Computed values

With rev-vdW-DF2, we obtain for Al(CH3)3* on CH3-precovered Ru(0001), 5.9 CH3 nm⁻² (1.02 nm² cell) (remark: the layer rearranges into a higher form than its reference, and a lower one may exist) a minimum adsorbate–surface Al–Ru distance of 2.53 angstrom, a minimum adsorbate–surface C–Ru distance of 2.25 angstrom and a d_max(Al-C) within the adsorbate of 2.28 angstrom.